BeAl₄As₄Te [Imm2]; DFT (r2SCAN); crystal density: 3.96 g/cm^3; energy above the convex hull of competing phases: 18 meV per atom; cohesion energy: 3.77 eV/atom
TiO2-OI [Pbca], (001) surface; DFT (r2SCAN); specific surface energy: 1.23 J m-2 [experimental value: TiO2 (brookite, Pbca): mean surface energy 1 J/m² (calorimetry)]
Sc₅Si₃ [P6₃/mcm]; DFT (r2SCAN); computed bandgap energy: 0.00 eV [experimental value: band gap 0 eV (metallic, no gap)]
V₂Ru₃Ir₃ [P6̄m2]; DFT (r2SCAN); bulk modulus: 325 GPa